Computed values

Task: estimate the r2SCAN+rVV10//rev-vdW-DF2 result for H/MoSi2(112) (adatom, Si-terminated tetragonal substrate, preadsorbed Si at 9.7 nm⁻²) (1.24 nm² cell) (remark: the same calculation in rev-vdW-DF2 missed its lab check on clean surfaces; the surface itself rearranges; the layer has a lower arrangement that the search missed).
Answer: formation energy with H2(g) as the reference state -0.46 eV and change in adsorption energy relative to the clean surface (positive = weaker binding) 0.16 eV

Task: estimate the rev-vdW-DF2 result for the CH2C(C)CH adsorbate on Ru(10-15).
Answer: d_min(C–Ru), adsorbate C to surface Ru 1.96 Å, d_max(C-C) within the adsorbate 1.47 Å and longest C–H bond in the adsorbed species 1.10 Å

Task: estimate the RPBE//r2SCAN+rVV10 result for the etch step (*Si)2(*SiH)GeF + HF(g) + H2O(g) → (*Si)2GeF2 + *SiH2 + H2O(g) (HF breaking the Ge-Si dimer bond, with H2O as the proton's relay; Ge in place of the reacting Si atom) on Si(100)-(2×1), with one H on each dimer atom (1.18 nm² cell) (remark: not checked against measurements).
Answer: E_coads of both molecules before reaction (negative if bound) -0.41 eV, reaction energy from the separated reactants to the separated products -0.18 eV, reaction energy to the adsorbed products, referenced to the separated reactants, excluding desorption -0.15 eV and desorption energy of the volatile product -0.03 eV

Task: estimate the scalar-relativistic MP2 result for a single gas-phase pair of neutral Tc and La atoms (lowest electronic state found, head-on collision, by centre-of-mass energy) (remark: not checked against measurements).
Answer: distance of closest approach r0 at E = 100 eV 1.190 Å, distance of closest approach r0 at E = 300 eV 0.966 Å and distance of closest approach r0 at E = 3000 eV 0.516 Å

Task: estimate the PBE0-D3(BJ)/SMD//B3LYP-D4 result for the aqueous reaction HF + Zn(OH)(OIn(OH)2(H2O))(H2O)2 → In(OH)3(H2O) + ZnF(OH)(H2O)2 (undissociated molecules at 1 mol/L in pure water, no explicit solvent) (remark: checked against only a few measurements; the continuum hydrates HF too weakly).
Answer: Gibbs free energy of reaction at 25 °C 12.3 kJ mol⁻¹

Task: estimate the binary-encounter-Bethe (BEB) theory on Hartree-Fock orbitals with an ωB97M-V threshold result for gaseous Si(tBu)F2 (name: (tert-butyl)difluorosilicon) (remark: not checked against measurements).
Answer: total ionization cross section at an incident electron energy of 10 eV 0.207 Å², total ionization cross section at an incident electron energy of 12 eV 0.443 Å², total ionization cross section at an incident electron energy of 15 eV 1.22 Å², total ionization cross section at an incident electron energy of 20 eV 3.86 Å², total ionization cross section at an incident electron energy of 30 eV 8.63 Å² and total ionization cross section at an incident electron energy of 50 eV 13.0 Å²

Task: estimate the transition-state theory on RPBE//r2SCAN+rVV10 result for the etch step (*GeH)(*Si)2SiF + HF(g) + H2O(g) → (*GeH)(*Si)SiF2 + *SiH + H2O(g) (HF breaking the Si-Si back bond, with H2O as the proton's relay) on H-terminated Si0.5Ge0.5(100)-(2×1) with one H per dimer atom (at the Si that starts bonded to F at 1.62, Si at 2.35, Si at 2.36 and Ge at 2.46 Å, whose 2.36 Å bond breaks, 1.22 nm² cell) (remark: r2SCAN+rVV10 missed its lab check on barriers; one random arrangement of the alloy).
Answer: log10 of the rate constant in s⁻¹ for passage from the adsorbed state through the TS at 25 °C -13.6 and log10 of the rate constant in s⁻¹ for passage from the adsorbed state through the TS at 250 °C -3.1

Task: estimate the HSE06 ΔSCF on r2SCAN+rVV10 geometries result for a Cl atom (in BCl2; bonded to B; one of 2 alike) of reacted BCl3 (split into BCl2 (on O) and Cl (on Si)) on dried amorphous SiO2, with strained, exposed Si and 1.4 free OH per nm² (coverage 0.69 per nm²) (remark: its lab check passed, but had no case like this; one small patch, and a learned potential made the glass; the surface is metastable, as it has a lower form; other products may be lower).
Answer: Cl 2p3/2 core-level binding energy (CLBE, from the surface's pre-adsorption vacuum level, aligned to one measured peak) 206.06 eV

Q: What does r2SCAN+rVV10 give for single Cr atom on free-standing monolayer 1H-MoS2 with one S of the top layer substituted by O (where it lands from above, in a periodic sheet of 81 atoms)?
A: The HOMO energy relative to the vacuum level on the atom's side is -4.40 eV and the bottom empty electronic level, measured from the vacuum level on the side where the atom sits is -4.29 eV.

Q: What does optB88-vdW//r2SCAN+rVV10 give for the reaction [C4H10O3Si]H* + MoO2Cl2 → [C4H10O3Si]MoO2Cl* + HCl at a full inhibitor layer of butyltrihydroxysilane (bound by Si(nBu)(OH)3 + NH2* → SiC4H11O3* + NH3; 3.4 per nm²) on a-Si3N4 with an areal density of 4.3 per nm² for NH2 and 4.3 per nm² for NH (1.16 nm² cell) (remark: not checked against measurements; its edge-sharing tetrahedra may be unusually reactive; one patch of a glass that a learned potential made; the separated products may be too high; the slab has a lower form)?
A: The reaction energy from the separated reactants to the separated products is 0.01 eV.

Q: What does LDA give for polar orthorhombic (Pca21) Hf0.5Zr0.5O2 with Ge on 9.38% of the cation sites (stress-free, one quasi-random Zr15Hf14Ge3O64 cell, single domain, axis 1 the long one and 3 along the polarization as counted from fluorite) (remark: not checked against measurements)?
A: The e33 is -1.82 C/m², the e31 is -1.84 C/m², the e32 is -1.67 C/m², the e15 is -0.30 C/m² and the e24 is 1.09 C/m².

Task: estimate the ωB97M-V//ωB97X-D3(BJ) result for the gas-phase dissociative ionization e⁻ + n-C3F7OCH3 → CH3OCF2CFCF3 + F⁺ + 2 e⁻ (parent molecule: heptafluoropropyl methyl ether).
Answer: thermochemical onset at 0 K 22.44 eV

Task: estimate the r²SCAN result for polar orthorhombic (Pca21) Hf0.5Zr0.5O2 with Ge on 3.12% of the cation sites (stress-free, one quasi-random Zr16Hf15GeO64 cell, single domain, axis 1 the long one and 3 along the polarization as counted from fluorite) (remark: not checked against measurements).
Answer: elastic stiffness constant C44 87 GPa, elastic stiffness constant C55 78 GPa and elastic stiffness constant C66 118 GPa

Q: What does r2SCAN+rVV10 give for a freestanding Hf0.5Zr0.5O2 membrane with (011) faces and 8 cation layers, derived from the polar oIII polymorph (Pca2_1) (polar axis c, Hf and Zr in alternate planes, with 3 HF taken up on each face per 37 Å² cell) (remark: not checked against measurements; sensitive to the arrangement of H; the k-mesh can miss a band edge)?
A: The surface ionization energy at the positive end of the polarization is 6.21 eV, the E_vac − E_VBM at the negative polar surface is 7.79 eV, the electron affinity of the positive polar surface is 2.85 eV, the EA (negative polar face) is 4.44 eV and the calculated band-gap energy (counting any surface states) is 3.35 eV.

Q: What does r²SCAN give for an indium-site vacancy in CuAu-I ordered In0.5Ga0.5As (net spin 2 μB at charge -1 and 1 μB at charge -2) (remark: one charge would lose its carrier to a band; such values missed their lab check)?
A: The effective vibrational energy ħΩ of the charge -1 state along the -1/-2 configuration coordinate is 10 meV, the lattice relaxation energy in charge state -2, starting from the relaxed structure of charge state -1 is 0.09 eV, the SHR in charge state -2, from the geometry of charge state -1 is 7.0 and the effective vibrational energy ħΩ of the charge -2 state along the -1/-2 configuration coordinate is 11 meV.

Task: estimate the LAK + Landauer transport result for Cl at the Σ11 (113)[1-10] symmetric tilt grain boundary in fcc Cu (substituting for Cu, 3.14 solute atoms per nm²) (remark: the same calculation in r2SCAN missed its lab check on pure metals' clean boundaries; may not be converged).
Answer: ΔγGB (specific resistance change from the clean GB) 0.461 fΩ m², area-specific resistance 0.528 fΩ m², mean electron reflectance 37.4 % and specific Landauer conductance (per unit area) 0.7079 ×10¹⁵ S/m²